Computed values

Within DFT-PBEsol, a neutral sulfur vacancy (site 2 of 4) in Cd4HgS4Se (Cm, no. 8) (30-atom supercell, referenced to the pure elements) is found to have a ΔEf of 2.8 eV.

Within DFT (r2SCAN), a neutral gold vacancy (9-fold site) in Au4Mg6Sr (P-6m2, no. 187) (33-atom supercell, referenced to the pure elements) is found to have a ΔEf of 2.2 eV.